Au2AgAl (space group P4/mmm, no. 123) (using the Au2AgZn cell parameters) was studied in r²SCAN+D3(BJ), where its N(E) within ~0.2 eV of E_F equals 0.233 states/eV per atom and its Fermi velocity averaged over the Fermi surface equals 11.04 10⁵ m/s.
BeHgZnS3 (space group Imm2, no. 44) was studied in PET-OMAD-S (machine-learned potential), where its volume per atom equals 19.1 A^3/atom.
Sc3Hf2AlRh6 (space group Immm, no. 71) was studied in r²SCAN, where its N(E) within ~0.4 eV of E_F equals 0.552 states/eV per atom.
CdN2 (space group P6/mmm, no. 191) was studied in MVS, where its N(E) within ~0.2 eV of E_F equals 0.211 states/eV per atom and its Fermi velocity averaged over the Fermi surface equals 4.198 10⁵ m/s.